Simulation summary

## the aqueous cleavage of the Si-O bond of SiF2-O in the ring SiF2O(SiH2O) (a cluster model of strained SiO2) by HF, 3 further explicit waters, etchant at 1 mol/L, associative path
DLPNO-CCSD(T)/CBS//B3LYP-D4 plus ωB97M-V/SMD solvation results
remark: this method missed its lab check
Gibbs energy of the product complex relative to the separated reactants (25 °C): -97.1 kJ/mol

## the aqueous cleavage of the Ge-Si bond of GeH(SiH3)(OH)-SiH3 (a cluster model of SiGe) by OH⁻, 3 further explicit waters, etchant at 1 mol/L, associative path
PBE0-D3(BJ)/SMD//B3LYP-D4 results
remark: this method missed its lab check
Gibbs energy of the product complex relative to the separated reactants (25 °C): 8.4 kJ/mol

## attack of H$_{3}$PO$_{4}$(aq) that breaks the Si–N bond of Si(NH$_{2}$)(OH)$_{2}$-NHSiH$_{3}$ (a cluster representing silicon nitride), 3 further explicit waters, etchant at 1 mol/L, associative path
ωB97M-V/C-PCM//B3LYP-D4 results
remark: this method missed its lab check
Gibbs energy of the product complex relative to the separated reactants (25 °C): -17.8 kJ/mol

## Si–O bond cleavage in Si(OSiH$_{3}$)$_{2}$(OH)-OSiH$_{3}$ (a cluster model of SiO$_{2}$) by H$_{2}$F$_{3}$⁻ in aqueous solution, 3 further explicit waters, etchant at 1 mol/L, associative path
PBE0-D3(BJ)/SMD//B3LYP-D4 results
remark: this method missed its lab check
Gibbs energy of the product complex relative to the separated reactants (25 °C): 24.1 kJ/mol